Calculated properties

r2SCAN+SOC predicts that Cu substituting for Zn in La2Rh3Zn (space group R-3m) (1 in 4) has an energy of substitution of 0.7 eV. HISS predicts that Nb3W9S16Cl2Te6 (space group Cm) (far pair) has an average DOS within approximately ±0.4 eV of the Fermi level of 0.166 states/eV per atom. GAM predicts that the (0 1 0) face of In$_{2}$Ti$_{3}$Se$_{6}$ (space group C2/m, No. 12) (16.0 Å thick film) has an average DOS within approximately ±0.2 eV of the Fermi level of 0.582 states/eV per atom. HSE06+D3(BJ) gives neutral copper in an interstitial position (Cu$_{\mathrm{i}}$) in VNbI$_{6}$ (space group P-31m, No. 162) (24 atoms per supercell) a largest local magnetic moment (spin contribution) of 2.557 Bohr magnetons. GGA-PBEsol gives Nb4Pt (space group C2/m) an average volume per atom of 17 A^3/atom. HSE predicts that the (0001) surface of MnCo3 (space group R-3m) (9.9 Å film) (remark: doubtful: the result may owe much to the strain of another method's geometry) has a largest local magnetic moment (spin contribution) of 3.866 Bohr magnetons. r²SCAN gives the (1 1 0) face of Ta$_{2}$Mn$_{2}$O$_{7}$ (space group C2/m, No. 12) (10.5 Å thick film) (remark: not the ground state) an ionisation energy of 5.9 eV. r²SCAN gives a neutral vacancy on the boron sublattice (v$_{\mathrm{B}}$) (site 1 of 3) in Cr$_{2}$W$_{3}$VB$_{4}$ (space group C2, No. 5) (30-atom cell, μ$_{i}$ = μ$_{i}$(pure element)) a defect formation energy of 1.7 eV. r2SCAN+rVV10 predicts that bismuth incorporated on the germanium sublattice (BiGe) (site 3 of 3) in Sn$_{2}$Ge$_{3}$Te$_{5}$ (space group R3m, No. 160) (doped with 16.7% bismuth) has a length of lattice vector a of 4.255 Å, a unit-cell parameter c of 56.40 Å, a ⟨d$_{NN}$⟩ (dopant site, 3-fold coordination) of 3.121 Å and a ΔV/V (per-atom volumes) of 1.405 %. r²SCAN predicts that Ni substituting for Zn in Mg2LaZn3 (space group P6/mmm) (1 in 18) (remark: doubtful) has an energy of substitution of 0.4 eV. r2SCAN+D3(BJ) predicts that RuNaRb$_{2}$F$_{6}$ (space group Fm-3m, No. 225) has a formation energy of -2.7 eV atom⁻¹. GGA-PBEsol predicts that Al$_{2}$PtIrMg$_{4}$ (space group P-6m2, No. 187) has a lowest zone-center optical phonon frequency (negative if imaginary) of 74.74 cm⁻¹. HSE gives Ga$_{4}$Fe$_{6}$Si$_{5}$Ge$_{3}$ (space group Amm2, No. 38) an average DOS within approximately ±0.4 eV of the Fermi level of 0.155 states/eV per atom. PET-OMat-S (machine-learned potential) predicts that a neutral As vacancy (next to 1 Al and 3 In) in In2AlAs3 (space group P21) (48-atom cell, from the pure elements) has a defect formation energy of 2.4 eV. GGA-PBEsol gives the (100) surface of Zr2PtSi2 (space group P4/mbm) (9.5 Å film) a work function Φ of 3.6 eV. r²SCAN gives Ge4Si (space group C2/m) a length of lattice vector a of 13.18 Å, a b-axis lattice constant of 3.977 Å, a unit-cell parameter c of 9.735 Å and an angle between the a and c axes of the conventional cell of 119.5 degrees. r²SCAN predicts that a (110) film of ZnCoIr$_{2}$ (roughly 8 angstroms thick) has a net magnetic moment μ of 0.6 μ_B/atom. r²SCAN gives Co$_{8}$TiZr$_{3}$Sc$_{4}$ (space group Pm-3m, No. 221) (remark: doubtful) a net magnetic moment μ of 0.3 μ_B/atom. PET-OMAD-S (machine-learned potential) predicts that Li$_{3}$NaH$_{4}$Se$_{4}$ (space group P2, No. 3) has a Debye temperature Θ$_{D}$ from the average sound velocity of 165.2 K. r²SCAN predicts that Hf$_{3}$SiO$_{8}$ (space group Immm, No. 71) (remark: doubtful: two programs disagree under PBEsol) has an average volume per atom of 11 A^3/atom. HSE predicts that silicon incorporated on the carbon sublattice (SiC) in γ-molybdenum monocarbide (1 out of 18) has an energy of substitution of 2.9 eV. GGA-PBEsol predicts that zinc incorporated on the indium sublattice (ZnIn) in InTlK$_{2}$O$_{4}$ (space group P2/m, No. 10) (1 out of 4) has an energy of substitution of 2.7 eV. GGA-PBEsol predicts that the (0 0 1) face of InAg$_{2}$Au$_{3}$ (space group P2/m, No. 10) (12.8 Å thick film) has a surface formation energy of 0.9 J/m². r²SCAN predicts that indium incorporated on the Cm sublattice (InCm) in CmO$_{2}$ (space group Fm-3m, No. 225) (1 out of 8) has a total spin moment per cell of 41 Bohr magnetons and a largest local magnetic moment (spin contribution) of 5.985 Bohr magnetons. r²SCAN gives Y25Sb5Se18Cl2 (space group P1) (middle pair) (remark: doubtful: the reference from which the result counts may be unsound) a pair binding energy (negative = bound) of -0.073 eV. r²SCAN predicts that the neutral aluminum self-interstitial (Al$_{\mathrm{i}}$) in Al$_{2}$Ta$_{3}$ZrC$_{2}$ (space group P3m1, No. 156) (32 atoms per supercell) has a max. displacement of host atoms of 0.890 Å. MACE-MPA-0 (machine-learned potential) predicts that Al substituting for In in AgInSTe (space group I212121) (1 in 8) has an energy of substitution of -0.7 eV. v2-sregTM gives the (1 0 0) face of bismuth cobaltite (space group Pnma, No. 62) (10.9 Å thick film) a conduction band minimum below the vacuum level of 4.7 eV. r2SCAN+rVV10 gives CdMnBr4 (space group R-3m) a theoretical maximum gap around the Fermi energy of 2.738 eV and a theoretical gap between the highest occupied and lowest unoccupied levels of 2.738 eV. HSE gives scandium incorporated on the hafnium sublattice (ScHf) in MoNb$_{2}$Hf (space group F-43m, No. 216) (1 out of 8) (remark: doubtful: it includes the strain energy of another functional's geometry) an energy of substitution of 0.6 eV. r²SCAN gives CrVTaC$_{2}$ (space group R3m, No. 160) an incompressibility of 270 GPa. r²SCAN predicts that lead incorporated on the magnesium sublattice (PbMg) (site 5 of 7) in AlZrMg$_{14}$ (space group Amm2, No. 38) (1 out of 28) has an average DOS within approximately ±0.4 eV of the Fermi level of 0.450 states/eV per atom.